{"compound": "La2Pd2O7", "space_group": "Fd-3m", "system": "on the lattice of La2Ni2O7", "method": "HSE06", "mean NN distance [angstrom]": 2.033, "average Pd-site bond length (6 nearest neighbors) [angstrom]": 1.971}
{"compound": "RhLi7", "space_group": "Fm-3m", "system": "+1.12% [001]/[110] shear strain", "method": "PBEsol", "near-Fermi-level density of states (DOS, window half-width ≈ 0.2 eV) [states/eV per atom]": 0.400, "energy difference ΔE with respect to the unstrained lattice [meV atom⁻¹]": 0.148, "shear component of the stress tensor [GPa]": 0.252}
{"compound": "Zr2MnIr2RuAl2", "space_group": "P-4m2", "method": "MACE-MPA-0 (machine-learned potential)", "formation energy from the elements [eV/atom]": -0.71}
{"compound": "MnP-type VS", "system": "-0.8% equibiaxial strain in (010)", "method": "r2SCAN", "near-Fermi-level density of states (DOS, window half-width ≈ 0.2 eV) [states/eV per atom]": 0.869, "energy difference ΔE with respect to the unstrained lattice [meV atom⁻¹]": 1.779, "avg. in-plane stress (+ = tension) [GPa]": -2.607}
{"compound": "LiLa2FeO6", "space_group": "R-3", "method": "r2SCAN+rVV10", "remark": "not the ground state; doubtful", "hole effective mass m_h* harmonically averaged over directions [m_0]": 1.499}
{"compound": "KSrAs", "space_group": "P4/nmm", "method": "PET-OMAD-S+D3(BJ) (machine-learned potential)", "mean atomic volume [Å³/atom]": 34.6}
{"compound": "BaCaCu8P4", "space_group": "C2/m", "method": "PET-OMat-S (machine-learned potential)", "mean atomic volume [Å³/atom]": 16.6}
{"compound": "B2PN", "space_group": "Amm2", "method": "HSE06", "calculated smallest direct gap [eV]": 1.897, "median energy of optical transitions [eV]": 4.826}